Na₂SiAs₂ in Ibam by GGA-PBE => ΔHf -0.37 eV per atom
Co₈Ni₃Cu₃ in P4/mmm, u: 7.3, double counting: fixed, kelvin: 600 by PBEsol+DMFT at 600 K with U = 7.3 eV and a fixed double counting => share of the density of states projected onto magnetic ions at the poorer gap edge in dynamical mean-field theory (0 if there is no gap or a wide band sets it) 0.0 %
HgSc₂O₄ in C2/m by DD-r²SCANH with spin-orbit coupling => difference between the lowest direct and fundamental band gaps (E_dir − Eg) in DD-r2SCANH 0.06 eV
Cu₄B₄S₇ in C2 by r²SCAN => net magnetization 0.00 Bohr magnetons per atom
KCu3S2 in C2/m by r²SCAN => clamped-ion permittivity ε∞ computed with the r2SCAN functional 7.29
Hf₂Ta₇C₈O₂ in R3̄m by r²SCAN+rVV10 => net magnetization 0.00 Bohr magnetons per atom
Tl₂NiF₄ in I4/mmm by r²SCAN+U => mass per unit volume 7.83 g/cm^3
NaBiTc2O6 in R3 by r²SCAN+rVV10 => mass per unit volume 7.33 g/cm^3, energy relative to competing phases 17 meV per atom, crystal binding energy relative to isolated atoms 5.06 eV per atom
EuMg₂H₆ in P4/mmm by r²SCAN => cell volume per atom 12.3 A^3/atom
Sc₂Ni₂AsP in Pmn2₁ by r²SCAN => ΔHf -1.18 eV per atom
CsLiHg₂Br₆ in P1̄ by DD-RSH-CAM with spin-orbit coupling => calculated bandgap difference (lowest direct − fundamental, DD-RSH-CAM) 0.18 eV
NaCaP in P-62m by r²SCAN => mass per unit volume 2.31 g/cm^3, crystal binding energy relative to isolated atoms 3.16 eV per atom
Na₃MoCl₆ in P6₃/mcm by r²SCAN+rVV10 => net magnetization 0.00 Bohr magnetons per atom
GdIr₂B₂ in Fddd by GGA-PBE => ΔHf -0.74 eV per atom
perovskite KCoF₃ by r²SCAN+U => site magnetic moment (max.) 2.63 μB, saturation magnetisation μ_0M_s 0.00 T, lowest energy among non-FM spin configurations, referenced to FM -51 meV per magnetic atom; vs measured: ordered moment 3.3 μB (perovskite, for Co)
RbCu(SO₄)₂ in P321 by r²SCAN => ΔHf -1.38 eV per atom
CsK₄AuSn₄ in I4̄ by r²SCAN => ΔHf -0.36 eV per atom
CoNi₃H in Pm3̄m by GGA-PBEsol => mass per unit volume 8.92 g/cm^3, density of states at the Fermi level 1.42 per eV per atom
CsCoFeO₄ in R3 by r²SCAN+U => site magnetic moment (max.) 3.51 μB, saturation magnetisation μ_0M_s 0.00 T, lowest energy among non-FM spin configurations, referenced to FM -607 meV per magnetic atom
CaPt(CN)₂ in Amm2, compare: mixture by PBE against the same mixture => PBE energy relative to the mixture of competing phases 224 meV per atom
SiH₂F₂ in Fmm2 by r²SCAN+D4 => net magnetization 0.00 Bohr magnetons per atom
CsLiMnO₃ in Pmma by r²SCAN+U => calculated energy gap 2.82 eV
LaGa₂Sn₂ in P4/nmm by GGA-PBE => net magnetization 0.00 Bohr magnetons per atom
LiHoPtSn in F4̄3m by GGA-PBE => ΔHf -0.92 eV per atom